Simulation summary

Formula, Symmetry, Case, Method, Remark, Result
La3CoBi, R-3m, -, r2SCAN+rVV10, -, density of states within about 0.4 eV of the Fermi level 0.857 states/eV per atom
Sc4TiAl3, "P4/mmm, tetragonal", "neutral titanium-on-aluminum antisite defect (TiAl) (site 1 of 3), 32-atom host supercell", DFT (PBEsol), -, density of states within about 0.4 eV of the Fermi level 0.942 states/eV per atom; spin polarisation near the Fermi level 8.74 %; net spin moment of the cell 11.08 μB; largest spin moment on one atom 1.676 μB
MnCu4ZnAl2, P4/mmm, -, optPBE-vdW, -, density of states within about 0.4 eV of the Fermi level 0.380 states/eV per atom; spin polarisation near the Fermi level -18.30 %; largest spin moment on one atom 3.056 μB
Ta11TiAl3C9, Cm, far pair, DFT (PBEsol), -, density of states within about 0.4 eV of the Fermi level 0.275 states/eV per atom
Ca3Zn, "Cmcm, orthorhombic", "neutral interstitial zinc (Zn_{i}), 24-atom host supercell", DFT (PBEsol), -, density of states within about 0.4 eV of the Fermi level 1.015 states/eV per atom
Ti8PdSi2Sb4, "C2, monoclinic", "neutral palladium-on-antimony antisite defect (PdSb), 30-atom host supercell", DFT (r2SCAN), -, density of states within about 0.4 eV of the Fermi level 0.922 states/eV per atom
Ca6As3O2, I4/mmm, "neutral Ca interstitial, 33-atom cell", DFT (PBEsol), -, density of states within about 0.4 eV of the Fermi level 0.361 states/eV per atom
SrPt2In3, "Cmcm, orthorhombic", -, SG4, -, density of states within about 0.4 eV of the Fermi level 0.363 states/eV per atom
CaSc2Zn9, "C2/m, monoclinic", "neutral vacancy on the zinc sublattice (VZn) (site 1 of 4), 36-atom host supercell", DFT (LDA), -, density of states within about 0.4 eV of the Fermi level 0.635 states/eV per atom
Ir2Si, "Pnma, orthorhombic", "lithium incorporated on the silicon sublattice (LiSi), on 1 of 8 sublattice sites", TASK, -, density of states within about 0.4 eV of the Fermi level 0.415 states/eV per atom
AgAl5, "P3m1, trigonal", -, r2SCAN+D4, -, density of states within about 0.4 eV of the Fermi level 0.343 states/eV per atom
SrHf2N3, "Immm, orthorhombic", "neutral vacancy on the strontium sublattice (VSr), 30-atom host supercell", DFT (PBEsol), -, density of states within about 0.4 eV of the Fermi level 0.218 states/eV per atom
RhCu8, "I4/mmm, tetragonal", "silver incorporated on the copper sublattice (AgCu) (next to 10 Cu and 2 Rh), on 1 of 24 sublattice sites", HSEsol, -, density of states within about 0.4 eV of the Fermi level 0.280 states/eV per atom
La4BiAs2Te, "P2/m, monoclinic", -, OFR2, -, density of states within about 0.4 eV of the Fermi level 0.347 states/eV per atom
Ta2W2Mo3P7, P3m1, "neutral W-on-Mo antisite (site 2 of 3), 56-atom cell", hybrid DFT (HSE06), doubtful, density of states within about 0.4 eV of the Fermi level 0.279 states/eV per atom
Co3NiP4, "Pm, monoclinic", -, optB88-vdW, -, density of states within about 0.4 eV of the Fermi level 0.553 states/eV per atom
Sr2ZnGa3Al4, "P-4m2, tetragonal", "mercury incorporated on the gallium sublattice (HgGa) (4-fold site), on 1 of 12 sublattice sites", DFT (PBEsol), -, density of states within about 0.4 eV of the Fermi level 0.262 states/eV per atom
RhNi3Si2, "Pmc2_1, orthorhombic", -, HISS, -, density of states within about 0.4 eV of the Fermi level 0.180 states/eV per atom
HfSb2 (hafnium diantimonide), "Pnnm, orthorhombic", -, DFT (PBEsol), -, density of states within about 0.4 eV of the Fermi level 0.304 states/eV per atom
TiMoNi4Si9, "Cm, monoclinic", "cobalt incorporated on the nickel sublattice (CoNi) (site 4 of 4), on 1 of 12 sublattice sites", optPBE-vdW, -, density of states within about 0.4 eV of the Fermi level 0.431 states/eV per atom
TiPd4Au3, "I4/mmm, tetragonal", -, r2SCAN+SOC, -, density of states within about 0.4 eV of the Fermi level 0.500 states/eV per atom
Y3ZnAl2, "P4/mmm, tetragonal", "nickel incorporated on the aluminum sublattice (NiAl), on 1 of 8 sublattice sites", BEEF-vdW, -, density of states within about 0.4 eV of the Fermi level 0.684 states/eV per atom
HfIrSn, "Pnma, orthorhombic", -, DFT (PBEsol), -, density of states within about 0.4 eV of the Fermi level 0.469 states/eV per atom
ZrTi3V2C6, C2/m, -, HISS, -, density of states within about 0.4 eV of the Fermi level 0.238 states/eV per atom
Sc3CAs, "Cmcm, orthorhombic", -, vdW-DF-cx, -, density of states within about 0.4 eV of the Fermi level 0.746 states/eV per atom
Zr2MoRh, P4/mmm, -, hybrid DFT (HSE06), -, density of states within about 0.4 eV of the Fermi level 0.640 states/eV per atom
Cu3Au-type Pt3Sn, -, "copper incorporated on the tin sublattice (CuSn), x_Cu = 25%", WC, -, density of states within about 0.4 eV of the Fermi level 0.693 states/eV per atom
CuGeAsS, "R3m, rhombohedral", "phosphorus incorporated on the arsenic sublattice (PAs), x_P = 12.5%", DFT (PBEsol), -, density of states within about 0.4 eV of the Fermi level 0.116 states/eV per atom
Ba2MgSbO6, "Fm-3m, cubic", -, HSE03, -, density of states within about 0.4 eV of the Fermi level 0.602 states/eV per atom
Sc5GaTe4, "I4/m, tetragonal", "neutral vacancy on the tellurium sublattice (VTe), 30-atom host supercell", r2SCAN+SOC, -, density of states within about 0.4 eV of the Fermi level 0.532 states/eV per atom
TaPd2, Immm, -, HISS, -, density of states within about 0.4 eV of the Fermi level 0.449 states/eV per atom
Pd4Au3Al, "I4/mmm, tetragonal", -, HSE12s, -, density of states within about 0.4 eV of the Fermi level 0.185 states/eV per atom